Computed values

## (012) monoclinic TlGaAlI₃ surface (space group P2₁/m, No. 11)
r2SCAN+rVV10 results
E_surf: 0.22 J m-2

## Rh3ZnGa2 (space group P4/mmm), (111) surface
DFT-r2SCAN results
E_surf: 1.98 J m-2

## (110) CsCl-type LaMg surface
DFT-r2SCAN results
E_surf: 0.83 J m-2

## (201) monoclinic GeSiB₅ surface (space group C2, No. 5)
r2SCAN+rVV10 results
E_surf: 2.43 J m-2

## (311) orthorhombic Bi₂Se₃ surface (space group Fddd, No. 70)
r2SCAN+rVV10 results
E_surf: 0.34 J m-2

## (110) tetragonal La₂SnTe surface (space group P4/mmm, No. 123)
DFT-r2SCAN results
E_surf: 0.54 J m-2

## (0001) trigonal K₃NaBe₂F₈ surface (space group P-3m1, No. 164)
DFT-r2SCAN results
E_surf: 0.40 J m-2

## (111) cubic AgCd₄P₁₁ surface (space group F-43m, No. 216)
DFT-r2SCAN results
remark: may be polar
E_surf: 0.27 J m-2

## (101) orthorhombic Rb₂SnTe₄ surface (space group Pnma, No. 62)
DFT-r2SCAN results
E_surf: 0.16 J m-2

## hexagonal Rb₂W₃O₉(SeO₃) (space group P6₃, No. 173), (10-13) face
DFT-r2SCAN results
E_surf: 0.48 J m-2

## (10-13) hexagonal Sc₂Ru₃Si surface (space group P6₃/mmc, No. 194)
DFT-r2SCAN results
E_surf: 2.04 J m-2

## (001) tetragonal BaPb₄Se₅ surface (space group I4/m, No. 87)
r2SCAN+rVV10 results
E_surf: 0.33 J m-2

## (0001) hexagonal Ba₂Sn surface (space group P6₃/mmc, No. 194)
DFT-r2SCAN results
E_surf: 0.53 J m-2

## (131) orthorhombic TlAuGeTe₃ surface (space group Cmcm, No. 63)
DFT-r2SCAN results
E_surf: 0.12 J m-2

## (103) tetragonal Ca₄Sc₂Pb₂CO surface (space group P4/mmm, No. 123)
DFT-r2SCAN results
E_surf: 1.12 J m-2

## (100) tetragonal Ge₃P₄ surface (space group I-42m, No. 121)
DFT-r2SCAN results
E_surf: 0.67 J m-2

## (112) tetragonal Fe₄CoAlSi₄ surface (space group P4mm, No. 99)
DFT-r2SCAN results
E_surf: 2.07 J m-2

## (01-18) rhombohedral LuCuZn₂Te₄ surface (space group R3m, No. 160)
r2SCAN+rVV10 results
E_surf: 0.43 J m-2

## CaTiPd2Bi2 (space group I-42d), (110) surface
DFT-r2SCAN results
E_surf: 1.02 J m-2

## (01-15) rhombohedral MgFe₂PdO₆ surface (space group R3, No. 146)
r2SCAN+U results
remark: may be polar
E_surf: 1.60 J m-2

## (100) cubic BeIn₆As₄Se₄ surface (space group F-43m, No. 216)
r2SCAN+rVV10 results
E_surf: 0.86 J m-2

## (001) tetragonal TlIn₃F₆ surface (space group P4/mmm, No. 123)
r2SCAN+rVV10 results
E_surf: 0.07 J m-2

## (11-23) rhombohedral BeSi₂S surface (space group R3m, No. 160)
DFT-r2SCAN results
remark: may be polar
E_surf: 1.11 J m-2

## Bi3NbO7 (space group P-1), (110) surface
DFT-r2SCAN results
E_surf: 0.40 J m-2